Computed values

## hexagonal NaBeSb [P6₃/mmc]
WC results
calculated maximum gap around the Fermi energy: 0.914 eV
calculated ε(lowest unoccupied) − ε(highest occupied): 0.914 eV

## monoclinic CdZn₃STe₃ [Pm], Au at the Cd position, 1 in 4
DFT-r2SCAN results
calculated maximum gap around the Fermi energy: 1.318 eV
calculated ε(lowest unoccupied) − ε(highest occupied): 0.000 eV

## rhombohedral La₄Zr₃O₁₂ [R3̄], N at the O position (4-fold site), 1 in 24
DD-r2SCANH results
remark: doubtful
calculated maximum gap around the Fermi energy: 2.980 eV

## orthorhombic MgCd₄Zn₂Te₇ [Imm2], neutral native Te interstitial, 28-atom cell
WC results
calculated maximum gap around the Fermi energy: 0.267 eV
calculated ε(lowest unoccupied) − ε(highest occupied): 0.267 eV

## cubic KTaO₃ (potassium tantalate) [Pm3̄m], Rh at the Ta position, 1 in 8
DFT-HSE06 results
calculated maximum gap around the Fermi energy: 1.389 eV
calculated ε(lowest unoccupied) − ε(highest occupied): 0.741 eV
net spin magnetisation per cell: 2 μB
highest spin magnetic moment among all atomic sites: 1.074 μB
measured: undoped KTaO3 (perovskite, Pm-3m): band gap 3.6 eV

## monoclinic SrWO₄ (strontium tungstate) [C2/c]
optB88-vdW results
calculated maximum gap around the Fermi energy: 4.510 eV
calculated ε(lowest unoccupied) − ε(highest occupied): 4.510 eV

## Pd₂GeO₆, neutral O vacancy (next to 2 Ge and 1 Pd) in a sheet, 27-atom cell
HISS results
calculated maximum gap around the Fermi energy: 2.629 eV
calculated ε(lowest unoccupied) − ε(highest occupied): 2.629 eV

## monoclinic Ga₂AlB₅N₈ [Pm], neutral B vacancy (site 2 of 5), 32-atom cell
DFT-HSE06 results
calculated maximum gap around the Fermi energy: 2.706 eV
calculated ε(lowest unoccupied) − ε(highest occupied): 1.157 eV
net spin magnetisation per cell: 1 μB
highest spin magnetic moment among all atomic sites: 0.493 μB

## monoclinic LiLaC₂N₄ [P2₁/m], Cd at the Li position, 1 in 4
DFT-PBEsol results
calculated maximum gap around the Fermi energy: 2.284 eV
calculated ε(lowest unoccupied) − ε(highest occupied): 0.000 eV

## BaCa2Ti2H14 [I4/mmm], neutral H vacancy (2-fold site), 38-atom cell
DFT-PBEsol results
remark: doubtful
calculated maximum gap around the Fermi energy: 1.119 eV

## rhombohedral InGa₂P₃ [R3], neutral antisite In on the Ga sublattice (site 1 of 2), 24-atom cell
EV93 results
calculated maximum gap around the Fermi energy: 1.315 eV
calculated ε(lowest unoccupied) − ε(highest occupied): 1.315 eV

## alpha-rhombohedral boron, substitutional Mn (6-fold site), 1 in 48
PBE0 results
calculated maximum gap around the Fermi energy: 2.099 eV
calculated ε(lowest unoccupied) − ε(highest occupied): 2.099 eV
measured: undoped B (β (rhombohedral), R-3m): band gap 1.6 eV